Calculated properties

At the LDA level, lead calcium hafnium oxide (PbCaHf₂O₆) [P4/mmm, no. 123] (remark: doubtful) shows a CBM effective mass of 0.70 m₀.